Computed values

DFT (r2SCAN) gives LaPtGe3 [I4mm, #107] a total magnetic moment per atom of 0.00 μB per atom.
r2SCAN+rVV10 predicts that AgSbI4 [P2/m] has a highest hole effective mass in any crystal direction of 13.5 m_e, a vertical energy spacing from the valence band edge to the next band below of 0.45 eV, a closest approach in energy of the next band to the lowest conduction band in the vicinity of the CBM of 0.66 eV, a minimum splitting between the top two valence bands near the VBM of 0.27 eV, a maximum electron or hole effective mass over all directions of 13.5 m_e and a heavier of the conduction- and valence-band DOS masses of 2.89 m_e.
DFT (r2SCAN) predicts that YThS2 [R-3m, #166] has a density ρ of 7.18 g cm⁻³, a decomposition energy (negative if stable) of 14 meV per atom, a cohesive energy of 6.13 eV atom⁻¹ and a density of states at the Fermi level of 0.52 per eV per atom.
DFT (r2SCAN) predicts that Ca3Ga2N4 [C2/c, #15] has a density ρ of 4.27 g cm⁻³, a decomposition energy (negative if stable) of -36 meV per atom and a cohesive energy of 4.39 eV atom⁻¹. Experimentally, Ca3Ga2N4 (C2/c) has a density of 4.211 g/cm³ (α, monoclinic, X-ray density).
DFT (r2SCAN) predicts that NaBeSb [P63/mmc, #194] has a highest Γ-point phonon frequency without LO–TO splitting of 528 1/cm, a wavenumber of the most intense Raman band of 528 1/cm, an absolute Raman efficiency of the dominant line at wavenumbers greater than 50 cm⁻¹ of 2242.2 10⁻⁹ per cm and steradian, a total Raman dS/dΩ (non-LO modes with ω > 50 cm⁻¹) of 2242.2 10⁻⁹ per cm and steradian and a contribution of the strongest Raman mode to the total peak area above 50 cm⁻¹ (without longitudinal optical modes) of 100 %.
DFT (r2SCAN) gives disodium tetrafluoroberyllate [P21/c, #14] a static k value of 4.5.
r2SCAN+rVV10 predicts that arsenic sulfoiodide [P21/c, #14] has an electron DOS mass of 1.58 m_e, an electron effective mass in the lightest direction of 0.99 m_e, a maximum directional electron effective mass of 3.39 m_e, an energy separation to the next conduction band at the CBM of 0.29 eV, a hole density-of-states effective mass of 2.94 m_e and a hole effective mass in the lightest direction of 1.17 m_e.
optB86b-vdW predicts that Lu2O2ClF [P4/nmm] has a calculated energy band gap of 4.81 eV.
HSE06+D3 gives HgICl [I-4m2, #119] a V/N of 34.2 Å³ per atom.
r2SCAN+rVV10, for the best-conducting or the mean polarisation gives 1T-silicon ditelluride [P-3m1, #164] an energy ħω_pl of the lowest plasma resonance (highest-conductivity or mean polarisation) of 17.65 eV.
r2SCAN+rVV10 gives Rb2SnBr4 [P4/mmm, #123] a V/N of 38.8 Å³ per atom.
DFT (r2SCAN) predicts that Cu2Ga2Te3S [Pc, #7] has a smallest direct gap of the r2SCAN band structure underlying the model of 1.00 eV.
DFT (r2SCAN) predicts that NaLi2(BF4)3 [Cmcm, #63] has a clamped-ion dielectric permittivity ε(∞) of 1.78, a min. optical phonon freq. of 46 1/cm, a maximum zone-center phonon frequency with LO-TO splitting of 1199 1/cm and a 1/ε_∞ − 1/ε_0 of 0.384.
DFT-PBEsol predicts that BaN6 [P63/m] has an E_form of -0.20 eV atom⁻¹. In the lab, BaN6 (P21/m) shows a formation enthalpy of -22 kJ/mol.
DFT-PBE predicts that LiRhBeAl [F-43m] has an E_form of -0.49 eV atom⁻¹.
r2SCAN with spin-orbit coupling gives Ba2PdTiO6 [Fm-3m, #225] a r2SCAN spin splitting at the valence band maximum of 0.000 meV, a Rashba parameter at the VBM (r2SCAN) of 0.00 eV Å, a CBM spin splitting (r2SCAN) of 0.000 meV, a Rashba coupling strength α_R at the bottom of the conduction band in r2SCAN of 0.00 eV Å and a valley splitting energy at the top of the valence band with the r2SCAN meta-GGA of 0.000 meV.
DFT (r2SCAN) predicts that NaLi2PdPt2 [P4/mmm, #123] has a density ρ of 10.02 g cm⁻³, a cohesive energy of 3.65 eV atom⁻¹ and a density of states at the Fermi level of 0.344 per eV per atom.
r2SCAN+rVV10 gives Ag2InS2I [Pnma, #62] an E_form of -0.45 eV atom⁻¹.
DFT (r2SCAN) gives Ti3SnH2 [P42/mmc] a V/N of 12.7 Å³ per atom.
scattering in proportion to the density of states in r2SCAN with spin-orbit coupling predicts that palladium dibromide [C2/c, #15] (temperature: 600) has a Seebeck coefficient S at 600 K and zero doping for a scattering rate proportional to the density of states of -515 μV K⁻¹.
DFT (r2SCAN) gives Pt3Ga4Ge2 [I4/mmm, #139] a width of the photon-energy interval showing hyperbolic behaviour of 0.00 eV, a chroma C* of 11, a lightness index L* of 83, a color coordinate a* of 5, a b* of 10 and a minimum plasma frequency over polarization directions of 5.91 eV.
r2SCAN, from the Fermi surface gives ScNi [Cmcm] a mean plasma frequency of 4.55 eV.
DFT (r2SCAN) predicts that Li2HgCd [Fm-3m, #225] has an E_form of -0.31 eV atom⁻¹.
DFT-PBEsol gives Sn4P3S(210) [Pm-3m, #221] a specific surface energy of 0.55 J/m².